Crystal; Case; Theory; Remark; Result
amorphous HfO2 with 6.7 OH per nm²; "tris(methylcyclopentadienyl)yttrium adsorbed on a full inhibitor layer of aniline (bound by aniline + OH* → C6H6N* + H2O; 4.2 per nm²), 1.19 nm² cell, gas at 10 Pa"; transition-state theory on optB88-vdW//r²SCAN+rVV10; "not checked against measurements; one patch of a glass that a learned potential made; with estimated vibrations"; log10 of the equilibrium fractional coverage by the intact molecule, ignoring reactions (250 °C) -4.6
SiOCH model surface of methylated a-SiO2 (2.8 Si-CH3/nm², 1.4 OH/nm²); "reaction [C2H3O2]* + Ru(acac)2(CO)2 → [C2H3O2]Ru(acac)2(CO)* + CO (Ru(acac)2(CO)2 = bis(acetylacetonato)dicarbonylruthenium) at a full inhibitor layer of acetic acid (bound by AcOH + OH* → C2H3O2* + H2O; 0.7 per nm²), 1.45 nm² cell, gas at 10 Pa"; transition-state theory on optB88-vdW//r²SCAN+rVV10; "not checked against measurements; crowded by its periodic images; one patch of a glass that a learned potential made; the slab may have a lower form; with estimated vibrations"; log10 of the rate constant of the reaction from the adsorbed state in s⁻¹ (250 °C) -15.5
bare ruthenium(0001); "H2O adsorbed on a full inhibitor layer of 2,2,6,6-tetramethyl-3,5-heptanedione (enol) (bound by Hthd → C11H19O2* + ½ H2; 1.9 per nm²), 1.57 nm² cell"; optB88-vdW//r²SCAN+rVV10; "r2SCAN+rVV10 missed its lab check on layers' densities and losses; the reference surface relaxed to a lower form"; molecular adsorption energy (negative if bound) -1.23 eV
NH-terminated TiN(111) (a full NH monolayer on the sites of the next N layer); tetrakis(tert-butoxo)hafnium adsorbed, 1.47 nm² cell; r²SCAN+rVV10; not checked against measurements; molecular adsorption energy (negative if bound) -1.06 eV
bare W(110); "reaction Hf(MeCp)2Me2 → C14H19Hf* + H* (by C-H scission; Hf(MeCp)2Me2 = dimethylbis(methylcyclopentadienyl)hafnium) at a full inhibitor layer of bis(dimethylamino)dimethylsilane (bound by SiMe2(NMe2)2 → SiC4H12N* + C2H6N*; 1.3 per nm²), less one molecule per cell,, 1.48 nm² cell"; optB88-vdW//r²SCAN+rVV10; "not checked against measurements; a higher saddle may lie on the way"; "transition-state energy (relative to the separated reactants) -1.08 eV; activation barrier (from the adsorbed state) 0.27 eV; shift of the transition-state energy by the inhibitor (inhibited less uninhibited surface, each at its best site) 0.58 eV"